Calculated properties

Compound & Symmetry & System & Method & Result \\
\hline
FeCo$_2$Pd$_3$ & P4/mmm, tetragonal & (001) face & r2SCAN meta-GGA & E$_{surf}$ 1.71 J m⁻² \\
Hf$_2$GaN & P6$_3$/mmc, hexagonal & (10-12) face & r2SCAN meta-GGA & E$_{surf}$ 1.92 J m⁻² \\
TaS$_2$Br$_2$ & C2/m, monoclinic & - & HSE06 hybrid DFT & theoretical VBM–CBM gap 2.44 eV \\
Tl$_2$Ba$_{21}$F$_{48}$ & Immm, orthorhombic & - & r2SCAN meta-GGA & ρ 5.05 g/cm3; cohesive energy E$_c$ 5.18 eV/atom \\
ZrCuSiAs-type LaZnAsO & - & - & HSE06 hybrid DFT & E$_{form}$ -2.01 eV/atom \\
RhCuAl$_2$ & Cmme, orthorhombic & (112) face & r2SCAN meta-GGA & workfunction 4.60 eV \\
LiCdGaS$_3$ & Pnnm, orthorhombic & (010) face & HSE06, as a correction to r2SCAN+rVV10 & HSE06 ionization potential of the most stable surface 6.99 eV; HSE06 electron affinity 4.73 eV \\
BeAl$_2$C$_2$ & P-3m1, trigonal & - & r2SCAN meta-GGA & elastic shear modulus 137 GPa; modulus of elasticity 327 GPa \\